Calculated properties

With MEAM (force field), we obtain for hcp elemental magnesium a bulk modulus of 37 GPa. When Mg (P63/mmc) is measured, the bulk modulus is 34 GPa (polycrystal, 298 K, approximate).
Calculations on B2NP (space group P-6m2) with GFN1-xTB (tight binding) (remark: doubtful: it relaxed to a cell whose proportions differ from the given one's by over 8%; without LO-TO splitting) yield a highest zone-center phonon of 1363 cm-1.
With EAM (force field), we obtain for FeCo3 (space group Pmm2) (biaxially strained by -3% in the (010) plane) a volume of 10.7 Å³/atom.
Calculations on ReAg2Cl6 (space group R-3) (-1.6% biaxial strain in the (0001) plane) with rev-vdW-DF2 yield a largest spin moment on one atom of 2.251 μB, an energy relative to the unstrained cell of 2.100 meV/atom and a mean in-plane stress, positive in tension of -0.779 GPa.
Calculations on Zn7S4Se3 (space group R3m) with mBJ yield a hole mass (harmonic mean over directions) of 0.584 m_e.
With DFT-LDA, we obtain for MgSn2ZnO4 (space group P4/nmm) (at a pressure of 4 GPa) an electron effective mass of 0.60 m_e.
Calculations on TaSi3C3Sn (space group Pmm2) with DFT (PBE) yield a volume of 14.9 Å³/atom.
Calculations on NbRuRhCo (space group Pmmm) (biaxially strained by +3% in the (001) plane) with DFT (PBEsol) yield a density of states within about 0.2 eV of the Fermi level of 0.959 states/eV per atom, a mean Fermi velocity of 3.775 10⁵ m/s, an energy relative to the unstrained cell of 29.63 meV/atom and a mean in-plane stress, positive in tension of 11.64 GPa.
With DFT-LDA, we obtain for FePdPt2 (space group P4/mmm) (remark: not the ground state) a density of states within about 0.2 eV of the Fermi level of 1.229 states/eV per atom, a mean Fermi velocity of 2.662 10⁵ m/s, a spin polarisation near the Fermi level of -44.40 % and a largest spin moment on one atom of 3.039 μB.
Calculations on a two-dimensional structure of C (carbon) with DFT (PBEsol) yield a mean in-plane Young's modulus of the sheet of 344.3 N/m.
Calculations on a two-dimensional structure of PbMnCl2I2 (+1.2% in-plane biaxial strain) with DFT (PBEsol) yield a mean distance to the nearest neighbour of 2.733 Å, a height between the outermost atoms of 3.795 Å, a shortest distance from I to its first shell of neighbours of 2.849 Å and a longest distance from I to its first shell of neighbours of 3.183 Å.
With SevenNet-l3i5 (machine-learned potential), we obtain for HfZrN2 (space group P4/mmm) (-0.5% [110] uniaxial strain) a volume of 11.9 Å³/atom.